Simulation summary

Crystal  Symmetry  Method  Remark  Electron effective mass [m0]
InLiP  P-3m1  PBEsol+D3(BJ)  -  0.34
calcium indate  Cmcm  GGA-PBEsol  -  0.24
AuRb3CsBr3  Amm2  BEEF-vdW  -  0.65
SnPbInI7  Cm  rev-vdW-DF2  doubtful  0.85
SnCdAu2S3Se  Cm  r²SCAN  -  0.33
NbCaNO2  P4mm  GGA-PBEsol  doubtful  0.60
SrYAgSe3  Cmcm  r²SCAN-L  -  0.75
In2MgCl4  C2/m  r²SCAN  -  0.73